DFT results

Ti4MoTe4 in I4/m / r2SCAN+rVV10 / plasmonic quality −ε1/ε2 at 633 nm 0.00 / reflectance at 633 nm 47 % / mean ε2 of the transitions between bands from 800 to 2500 nm 18.2 / mean absorption of a small sphere in water from 700 to 1350 nm 4.2 μm² per μm³ / mean absorption of a small sphere in water from 400 to 700 nm 14.4 μm² per μm³
Sr5Rh6O18 in Im-3 / r2SCAN / plasmonic quality −ε1/ε2 at 633 nm 0.00 / reflectance at 633 nm 23 % / mean ε2 of the transitions between bands from 800 to 2500 nm 8.2 / mean absorption of a small sphere in water from 700 to 1350 nm 6.8 μm² per μm³ / mean absorption of a small sphere in water from 400 to 700 nm 9.2 μm² per μm³